Calculated properties

orthorhombic CoNi4Pd (Cmmm) was studied in PBEsol, where its lattice constant a equals 3.550 angstrom, its lattice parameter b equals 10.60 angstrom, its lattice constant c equals 3.562 angstrom, its density ρ equals 9.913 g cm⁻³, its mean nearest-neighbour (NN) spacing equals 2.471 angstrom and its average distance from Pd to its 12 nearest neighbors equals 2.527 angstrom.
A neutral Sc vacancy in Sc2ZrAlC (P4/mmm) (30-atom cell) was studied in LDA, where its near-Fermi-level density of states (DOS, window half-width ≈ 0.4 eV) equals 0.428 states/eV per atom.
Within r2SCAN, the (110) facet of tetragonal Au4SnY (P4/mmm) (film 10.3 angstroms in thickness) is found to have a surface energy γ of 0.66 J m⁻².
S at the O position (site 4 of 6) in orthorhombic Al4GeO10Si (Amm2) (on 1 of 30 sublattice sites) was studied in HSE06, where its lattice constant a equals 9.839 angstrom, its lattice parameter b equals 3.388 angstrom, its lattice constant c equals 9.663 angstrom, its average nearest-neighbor distance at the 3-coordinate dopant site equals 2.264 angstrom and its per-atom volume change ΔV/V0 equals 5.461 %.
The (100) facet of tetragonal Au2Ga2Y (P4/nmm) (film 4.3 angstroms in thickness) was studied in MS1 (remark: doubtful: the cells may differ in a second way, such as a distortion that only some of them made, so their differences needn't come from the stated change), where its near-Fermi-level density of states (DOS, window half-width ≈ 0.2 eV) equals 0.731 states/eV per atom.
Within r2SCAN+SOC, neutral interstitial B in tetragonal CuGaHf4 (P4/mcc) (supercell of 24 atoms) is found to have a near-Fermi-level density of states (DOS, window half-width ≈ 0.4 eV) of 0.904 states/eV per atom.
FeNiAu2 (P4mm) was studied in PBEsol, where its lattice constant a equals 2.771 angstrom and its lattice constant c equals 7.316 angstrom.
As at the S position (next to 1 Ag and 3 In) in orthorhombic AgInS2 (Pmn2_1) (on 1 of 16 sublattice sites) was studied in PBEsol, where its near-Fermi-level density of states (DOS, window half-width ≈ 0.4 eV) equals 0.159 states/eV per atom.
The (100) facet of tetragonal CuTiZr (P4/nmm) (film 6.1 angstroms in thickness) was studied in r2SCAN, where its surface energy γ equals 2.12 J m⁻².
Within PET-OMat-S (machine-learned potential), a neutral Pt antisite on the Ni site (site 1 of 3) in orthorhombic FeNi5Pt2 (Cmmm) (pure-element reservoirs, 32-atom supercell) is found to have an E_form of -0.03 eV.
The (11-20) facet of rhombohedral BaInRh2 (R-3m) (film 11.5 angstroms in thickness) was studied in r2SCAN, where its calculated VBM–CBM gap equals 0.00 eV.
Within revPBE0, Ba2Sr2CuAgSb2 (P-4m2) is found to have an E_onset (α = 10 μm⁻¹) of 1.505 eV, a 589 nm reflectivity of 77.85 %, a refractive index at 589 nm of 1.260, an extinction coefficient k at 589 nm of 4.200, a refractive index at 193 nm of 1.326 and an extinction coefficient k at 193 nm of 1.994.
Within HSE06, a thin (100)-oriented layer of Fe3Ir (~8 Å slab cut parallel to {0001} of the hexagonal parent structure, with Ru occupying the outermost Fe sites) is found to have a calculated VBM–CBM gap of 0.00 eV.
A neutral Sn-on-Te antisite (site 1 of 3) in Sn4GeTe5 (C2/m) (30-atom cell, from the pure elements) was studied in r2SCAN (remark: doubtful), where its E_form equals 1.25 eV.
The (100) facet of tetragonal GaIn2SeTe2 (I4mm) (film 4.2 angstroms in thickness) was studied in PBEsol, where its surface energy γ equals 0.26 J m⁻².
Within r2SCAN+rVV10, a neutral Rb vacancy defect (10-fold site) in monoclinic HO2RbS (C2/m) (supercell of 40 atoms) (remark: doubtful: the cell isn't fully relaxed) is found to have a total magnetic moment per cell of 1 μ_B and a max. atomic spin moment ms of 0.294 μ_B.